Computed values

compound & space group & method & result \\
\hline
rhombohedral O$_6$Sc$_2$SrZr & R32 & GGA-PBEsol & theoretical band gap E$_g$ 3.1 eV \\
monoclinic GeIrPtSi & Pm & GGA-PBE & ΔH$_f$ -0.6 eV per atom \\